DFT results

| Formula | Case | Method | Remark | Forward barrier from the local minimum just before the transition state [eV] | Reverse barrier from the local minimum just after the transition state [eV] |
|---|---|---|---|---|---|
| the reaction HF* → F* + H* on Mo(111) | - | non-spin-polarized r²SCAN+rVV10//rev-vdW-DF2 in VASP | the same calculation in rev-vdW-DF2 missed its lab check; these minima needn't be the lowest | 0.113 | 1.584 |
| the reaction SiHOC(CH3)(CHC(CH3)(O))* → acac* + SiH* on Ru(10-11) | acac: acetylacetonate | non-spin-polarized r²SCAN+rVV10//rev-vdW-DF2 in VASP | the same calculation in rev-vdW-DF2 missed its lab check; these minima needn't be the lowest | 0.078 | 0.265 |
| cleavage of CHNH$_2$ adsorbed on Mo$_3$Si(110) into NH$_2$ and CH surface species | - | non-spin-polarized r²SCAN+rVV10//rev-vdW-DF2 in VASP | the same calculation in rev-vdW-DF2 missed its lab check; these minima needn't be the lowest | 0.199 | 1.650 |
| SiClCH3* → SiCH3* + Cl* step on a NiSi(111) slab | - | non-spin-polarized r²SCAN+rVV10//rev-vdW-DF2 in VASP | the same calculation in rev-vdW-DF2 missed its lab check; these minima needn't be the lowest | 0.002 | 0.998 |
| elementary step CH$_2$CO* + * → CH$_2$C* + O* on Rh(111) | - | non-spin-polarized r²SCAN+rVV10//rev-vdW-DF2 | the same calculation in rev-vdW-DF2 missed its lab check; these minima needn't be the lowest | 1.402 | 1.439 |
| reaction CH$_3$I* → CH$_3$* + I* on IrSi(011) | - | non-spin-polarized r²SCAN+rVV10//rev-vdW-DF2 | the same calculation in rev-vdW-DF2 missed its lab check; these minima needn't be the lowest | 0.505 | 1.387 |
| reaction Al(CH$_3$)F$_2$* → Al(CH$_3$)F* + F* on IrAl(110) | - | non-spin-polarized r²SCAN+rVV10//rev-vdW-DF2 | the same calculation in rev-vdW-DF2 missed its lab check; these minima needn't be the lowest | 0.784 | 0.028 |
| surface step N$_2$H$_4$* + F* → NH$_2$NH* + HF* on the (110) face of tungsten | - | non-spin-polarized r²SCAN+rVV10//rev-vdW-DF2 in VASP | the same calculation in rev-vdW-DF2 missed its lab check; these minima needn't be the lowest | 1.096 | 0.712 |